{"compound": "BeHg3TeS3", "space_group": "R3m", "method": "SevenNet-0 (machine-learned potential)", "bulk modulus [GPa]": 42}
{"compound": "kappa-phase Zr9Mo4O3", "system": "N at the O position, 1 in every 6 substituted", "method": "DFT-PBEsol", "density of states within about 0.4 eV of the Fermi level [states/eV per atom]": 0.703}
{"compound": "HfFe4Ge6", "space_group": "I-42m", "method": "DFT-HSE06", "computed band gap [eV]": 0.71}
{"compound": "TiCoNiAl", "space_group": "F-43m", "method": "DFT-r2SCAN", "lattice constant a [Å]": 5.812}
{"compound": "InGaS3", "space_group": "P6_1", "system": "neutral S monovacancy (site 1 of 3), 30-atom simulation cell, with respect to the elemental phases", "method": "DFT-r2SCAN", "defect formation energy [eV]": 2.48}
{"compound": "Hf5Ru4Ni", "space_group": "P4/mmm", "system": "(110) surface, 9.0 Å film", "method": "HISS", "work function [eV]": 4.35}
{"compound": "Ta5Mo3(010) slab", "space_group": "C2/m", "system": "slab thickness = 4.8 Å", "method": "r2SCAN+SOC", "remark": "doubtful: it includes the strain energy of another functional's geometry", "surface energy [J/m2]": 3.26}
{"compound": "Si2Te3", "space_group": "P-31m", "method": "DFT (LDA)", "volume [Å³/atom]": 26.7}
{"compound": "Rb2MnHgCl6", "space_group": "R-3", "method": "DFT (LDA)", "remark": "not the ground state", "largest spin moment on one atom [μB]": 4.670}
{"compound": "Ca2Zn4Ga3Si", "space_group": "P-4m2", "system": "Ag substituting for Zn (site 3 of 3), 1 in 12", "method": "PET-OMat-S (machine-learned potential)", "substitution energy [eV]": 0.14}
{"compound": "SrHgPb", "space_group": "P63mc", "method": "DFT-r2SCAN", "volume [Å³/atom]": 30.5}
{"compound": "RuFeSi", "space_group": "Cmcm", "method": "DFT-HSE06", "net moment [μB/atom]": 0.99}